First-principles data

Formula & Space group & System & Theory & Volume per atom [Å3/atom] \\
\hline
FeCoSn2 & P6/mmm, #191 & +3.6% biaxial strain in the (0001) plane & MACE-MPA-0 (machine-learned potential) & 18.4 \\